| formula | space group | functional | remark | result |
|---|---|---|---|---|
| LiPaPt6 | #123 | r2SCAN meta-GGA | - | calculated band gap 0.00 eV |
| Sr4AlSn3 | #25 | r2SCAN meta-GGA | - | number of electrons in occupied 3p states per Al atom 2.8; occupied Al 3p band centre relative to E_F -1.44 eV; number of electrons in occupied 5s states per Sn atom 1.6; occupied Sn 5s band centre relative to E_F -7.31 eV; number of electrons in occupied 5p states per Sn atom 3.6; occupied Sn 5p band centre relative to E_F -1.99 eV |
| TbTmCF2 | #156 | r2SCAN shifted to the HSE06 gap | - | static refractive index n(0) 2.47; high-frequency dielectric constant 6.13; refractive index at a wavelength of 589 nm 3.12; birefringence in the long-wavelength limit 0.252; Δn at 589 nm 0.883; absorption threshold for vertical transitions at α = 1 μm⁻¹ 2.14 eV |
| Ca2HgAs2 | #36 | r2SCAN+rVV10 | - | volume 24.9 Å³ per atom |
| AgFeF4 | Pmna | r2SCAN+U shifted to the HSE06 gap | - | refractive index n_a at 589 nm 1.66; refractive index for 589 nm light polarised parallel to the b-axis 1.79; refractive index at 589 nm for light polarized along c 1.73 |
| Ba2PtAu | #38 | r2SCAN meta-GGA | - | CIELAB lightness L* 70; CIELAB a* 2; CIELAB b* (+ yellow, − blue) -3; CIELAB chroma C* 4 |
| Fr3AuPo | #176 | r2SCAN+rVV10 | - | reflectance at 450 nm 19 %; reflectance at 550 nm 18 %; reflectance at 633 nm 14 %; reflectance at 650 nm 13 % |
| BaDy2O4 | Pnma | r2SCAN shifted to the HSE06 gap | 4f levels left out | absorption threshold for vertical transitions at α = 1 μm⁻¹ 5.35 eV; calculated excess of the optical onset over the energy gap 0.60 eV; absorption threshold for vertical transitions at α = 10 μm⁻¹ 6.47 eV; direct absorption coefficient at 589 nm 0.00 per μm; ideal PCE at 0.5 μm absorber thickness (direct transitions only) 0.0 % |